fcc rhodium
functional: r²SCAN
elastic modulus C44: 198.3 GPa
ν (Hill average): 0.258
longitudinal sound velocity v_l (polycrystalline): 6.357 km/s
aggregate shear-wave velocity V_S: 3.632 km/s
Debye temperature Θ_D from the average sound velocity: 501.3 K
experimental value: C44 184 GPa (fcc, 300 K), Poisson's ratio 0.26 (fcc, 298 K, annealed), longitudinal speed of sound 6194 m/s (fcc), transverse speed of sound 3470 m/s, Debye temperature 480 K (0 K)

ScTiCu in P4/nmm
functional: PET-OMAD-S (machine-learned potential)
elastic modulus C44: 57.63 GPa
ν (Hill average): 0.297
longitudinal sound velocity v_l (polycrystalline): 5.368 km/s
aggregate shear-wave velocity V_S: 2.886 km/s
Debye temperature Θ_D from the average sound velocity: 374.5 K

Cd5S3SeTe in R3m
functional: Stillinger-Weber (force field)
elastic modulus C44: 30.37 GPa
ν (Hill average): 0.255
longitudinal sound velocity v_l (polycrystalline): 4.307 km/s
aggregate shear-wave velocity V_S: 2.469 km/s
Debye temperature Θ_D from the average sound velocity: 272.1 K

Hf2CAl in R3m
functional: MACE-MPA-0 (machine-learned potential)
elastic modulus C44: 89.88 GPa
ν (Hill average): 0.255
longitudinal sound velocity v_l (polycrystalline): 5.242 km/s
aggregate shear-wave velocity V_S: 3.006 km/s
Debye temperature Θ_D from the average sound velocity: 389.8 K

Li2TlPO4 in I-42m
functional: SevenNet-l3i5+D3(BJ) (machine-learned potential)
elastic modulus C44: 0.99 GPa
ν (Hill average): 0.423

Cd4HgSeTe4 in R3m
functional: PET-OMat-S (machine-learned potential)
elastic modulus C44: 12.04 GPa
ν (Hill average): 0.328
longitudinal sound velocity v_l (polycrystalline): 3.030 km/s
aggregate shear-wave velocity V_S: 1.532 km/s
Debye temperature Θ_D from the average sound velocity: 156.2 K

Y2AlN3 in P-3m1, fixed Sc2AlN3 cell
functional: PET-MAD-S 1.6 (machine-learned potential)
elastic modulus C44: 244.4 GPa
ν (Hill average): 0.274
longitudinal sound velocity v_l (polycrystalline): 9.585 km/s
aggregate shear-wave velocity V_S: 5.346 km/s
Debye temperature Θ_D from the average sound velocity: 815.5 K

BaCa3Te4 in P4/mmm
functional: SevenNet-l3i5+D3(BJ) (machine-learned potential)
elastic modulus C44: 11.81 GPa
ν (Hill average): 0.293
longitudinal sound velocity v_l (polycrystalline): 3.604 km/s
aggregate shear-wave velocity V_S: 1.950 km/s
Debye temperature Θ_D from the average sound velocity: 198.8 K